| Formula | Symmetry | System | Method | Result |
|---|---|---|---|---|
| CaSnTe2 | C2/c | gap: HSE06, wavelength: 1064, thickness: 500 | r2SCAN with spin-orbit coupling, by independent particles and with the shift to HSE06's gap | polarization anisotropy of the absorption onset with spin-orbit coupling 0.00 eV; absorption coefficient at 1064 nm with SOC 0 per μm; maximum theoretical photovoltaic efficiency of a 500 nm thick absorber layer including spin-orbit coupling 28.0 %; ion-clamped dielectric constant (independent-particle approximation, SOC included) 13.33 |
| Ga5As5H5I2BrCl2 | P3m1, No. 156 | gap: HSE06, wavelength: 589, thickness: 500 | r2SCAN with spin-orbit coupling, by independent particles and with the shift to HSE06's gap | polarization anisotropy of the absorption onset with spin-orbit coupling 1.77 eV; maximum theoretical photovoltaic efficiency of a 500 nm thick absorber layer including spin-orbit coupling 16.7 %; ion-clamped dielectric constant (independent-particle approximation, SOC included) 5.82 |
| Zn10Si9As12P4Te4 | I-4, No. 82 | gap: HSE06, wavelength: 800, thickness: 500 | r2SCAN with spin-orbit coupling, by independent particles and with the shift to HSE06's gap | polarization anisotropy of the absorption onset with spin-orbit coupling 0.04 eV; absorption coefficient at 800 nm with SOC 0 per μm; maximum theoretical photovoltaic efficiency of a 500 nm thick absorber layer including spin-orbit coupling 17.8 %; ion-clamped dielectric constant (independent-particle approximation, SOC included) 10.09 |